Simulation summary

## LaTe2 [C2/m]
hybrid DFT (HSE06) results
calculated bandgap energy: 1.01 eV

## MgYAu2 [Fm-3m]
DFT (r2SCAN) results
formation energy from the elements: -0.83 eV/atom

## hafnium selenide (HfSe) [I41md]
N12-SX results
cell volume per atom: 19.1 Å3/atom

## strontium mercury fluoride (SrHgF4) [P4/mmm], lattice fixed to that of CaHgF4
AK13 results
median energy of optical transitions: 13.77 eV

## Ca2HfZrGe2O10 [P-1]
r²SCAN0 results
remark: doubtful: it includes the strain energy of another functional's geometry
mixing energy relative to CaHfGeO5 and CaZrGeO5 in the C2/c structure: -1.285 meV per atom

## NbW3 intermetallic [Immm]
PET-OMAD-S (machine-learned potential) results
remark: without LO-TO splitting
highest-frequency Γ mode without LO–TO splitting: 249 cm-1

## monoclinic NiP2 [C2/c]
DFT (r2SCAN) results
arithmetic mean of the Voigt and Reuss shear moduli: 76.69 GPa
Hill Young's modulus EH: 189.8 GPa
Poisson's ratio from the Hill-averaged bulk and shear moduli: 0.238
aggregate compressional wave velocity VP: 6.990 km/s
polycrystalline shear wave velocity: 4.100 km/s

## Al3As2Sb [P3m1]
MS2 results
cell volume per atom: 25.0 Å3/atom

## In2B3Sb5 [R3m]
DFT (LDA) results
remark: doubtful: it includes the strain energy of another functional's geometry
formation energy from the elements: 0.41 eV/atom

## GaB4As4Sb [Imm2]
DFT (r2SCAN) results
remark: without LO-TO splitting
highest-frequency Γ mode without LO–TO splitting: 672 cm-1

## zinc tin selenide (Zn2SnSe4) [I-42m]
PBEsol+U results
me*: 0.15 m₀

## SrNiCu2 [R3m]
PET-OMat-S (machine-learned potential) results
cell volume per atom: 19.4 Å3/atom